Simulation summary

| crystal | symmetry | case | theory | remark | magnetic moment [μB per atom] |
|---|---|---|---|---|---|
| La₂RuAlO₆ | P4/mmm, no. 123 | - | DFT-PBE | doubtful | 0.06 |
| CdNiSe₂ | R3m, no. 160 | +1.6% biaxial strain parallel to (0001), zero out-of-plane strain | DFT-PBE | - | 0.29 |